DFT results

With r2SCAN+rVV10 on rescaled rev-vdW-DF2 geometries, we obtain for inward diffusion of O at the Al/Rh-terminated RhAl(110) surface (1.3 O atoms/nm², from its most stable site up to 2.15 Å deep to that 2.15 to 4.3 Å deep) (remark: not checked against measurements) an overall barrier height excluding zero-point energy of 0.40 eV. With rev-vdW-DF2//r2SCAN+rVV10, we obtain for the etch step (*O)3SiCl + HF(g) + HF(g) → (*O)2SiClF + *OH + HF(g) (HF breaking the Si-O back bond, with a second HF as the proton's relay) on α-cristobalite SiO2(101) with 4.9 Cl per nm² (1.63 nm² cell) (remark: r2SCAN+rVV10 missed its lab check on barriers; a better way to the gas may need less) a max(E_later − E_earlier) over all pairs of states on the reaction pathway, desorption included of 1.18 eV. Calculations on the reaction O-Hf(NMe2)3* + H2O → O-Hf(NMe2)2(OH)* + HNMe2 (co-reactant's ligand exchange; following O-H* + Hf(NMe2)4 → O-Hf(NMe2)3* + HNMe2; the grafted Hf is bonded to two O and one OH of the surface) on hydroxylated m-HfO2(001), OH_br density = 7.6 nm⁻² (br = bridging) (1.06 nm² cell) with RPBE//r2SCAN+rVV10 (remark: r2SCAN+rVV10 missed its lab check on barriers; the path ends above the lowest product, and the step's own rise may be far lower) yield a max(E_j − E_i) over all states i and later states j of the reaction path, including the desorbed state of 0.28 eV. Calculations on outward diffusion of O at the stepped Ru(10-15) surface (the most weakly bound atom of an adsorbed layer of 14.8 O atoms/nm² (15 per cell), with the others left on the surface, from its most stable site up to 2.15 Å deep to that on the surface) with rev-vdW-DF2 (remark: not checked against measurements; the highest saddle may be that of a move along the surface) yield an overall barrier height excluding zero-point energy of 0.70 eV, a zero-point vibrational energy (ZPVE) correction to the barrier height of -0.03 eV and a frequency prefactor evaluated at 300 °C of 7.8e+12 s⁻¹. Calculations on outdiffusion of atomic hydrogen at the nickel/silicon-terminated NiSi(010) surface (axes b < a < c, the most weakly bound atom of an adsorbed layer of 10.4 H atoms/nm² (6 per cell), with the others left on the surface, from its most stable site up to 2.15 Å deep to that on the surface) with RPBE on rescaled rev-vdW-DF2 geometries (remark: not checked against measurements) yield an overall barrier height excluding zero-point energy of 0.20 eV. With HSE06-D3(BJ)//r2SCAN+rVV10, we obtain for the ligand transfer F* + Zn(CH3)2 → CH3* + ZnF(CH3), which hands CH3 to a top Al atom (originally bonded to 6 F) on α-AlF3(01-12), six-coordinated site (1.92 nm² cell) (remark: r2SCAN+rVV10 missed its lab check on barriers; a higher saddle may lie on the way; a lower path may exist; a more strongly bound state lies off this path; the barrier may be largely the molecule's release from another site; the saddle may be that of another motion) a largest cumulative energy rise from any state to a later one on the reaction and desorption pathway of 2.13 eV. With rev-vdW-DF2, we obtain for S in-diffusion at the Al-terminated (110) surface of γ-TiAl (indices of the four-atom cell, 1.5 S atoms/nm², from its most stable site up to 2.15 Å deep to that 2.15 to 5 Å deep) (remark: not checked against measurements; metastable, as a structure with a displaced host atom lies lower) an overall barrier height excluding zero-point energy of 2.32 eV, a zero-point vibrational energy (ZPVE) correction to the barrier height of -0.02 eV and a frequency prefactor evaluated at 300 °C of 8.2e+12 s⁻¹. Calculations on N diffusion into the W(100) surface (1.2 N atoms/nm², from its most stable site up to 2.15 Å deep to that 2.15 to 4.3 Å deep) with BEEF-vdW on rescaled rev-vdW-DF2 geometries (remark: the same calculation in rev-vdW-DF2 missed its lab check) yield an overall barrier height excluding zero-point energy of 1.33 eV. With rev-vdW-DF2//r2SCAN+rVV10, we obtain for the reaction O-H* + (O)2Ta(NMe2)3* → (O)3Ta(NMe2)2* + HNMe2 (later ligand exchange; following O-H* + Ta(NMe2)5 → O-Ta(NMe2)4* + HNMe2 and then O-H* + O-Ta(NMe2)4* → (O)2Ta(NMe2)3* + HNMe2; the grafted Ta is bonded to two O and one OH of the surface) on hydroxylated α-Al2O3(0001), with 15.3 bridging OH per nm² (1.37 nm² cell) (remark: r2SCAN+rVV10 missed its lab check on barriers; the path ends above the lowest product, and the step's own rise may be far lower) an overall barrier E_b (biggest climb from any state to a downstream state, up to and including desorption) of 1.88 eV. Calculations on the ligand transfer F* + AlCl(CH3)2 → Cl* + AlF(CH3)2, which hands Cl to the added Zr atom (originally bonded to 6 F; already with 1 Cl in place of as many F) on β-ZrF4(100) bearing one additional ZrF4 unit (1.54 nm² cell) with ωB97M-V//r2SCAN+rVV10 (remark: r2SCAN+rVV10 missed its lab check on barriers; a lower path may exist; a more strongly bound state lies off this path) yield a largest cumulative energy rise from any state to a later one on the reaction and desorption pathway of 1.88 eV. With BEEF-vdW on rescaled rev-vdW-DF2 geometries, we obtain for F diffusing outward at the Si-terminated (112) surface of MoSi2 (tetragonal) (the most weakly bound atom of an adsorbed layer of 9.7 F atoms/nm² (8 per cell), with the others left on the surface, from its most stable site up to 2.15 Å deep to that on the surface) (remark: not checked against measurements; a whole plane shifted sideways, so it may depend on the slab's size; a lower route may have been missed) an overall barrier height excluding zero-point energy of 0.62 eV. Calculations on inward diffusion of H at the Mo(110) surface (the most weakly bound atom of an adsorbed layer of 10.7 H atoms/nm² (6 per cell), with the others left on the surface, from its most stable site on the surface to that up to 2.15 Å deep) with rev-vdW-DF2 (remark: not checked against measurements; the saddle leads to a state with another adatom moved) yield an overall barrier height excluding zero-point energy of 1.08 eV.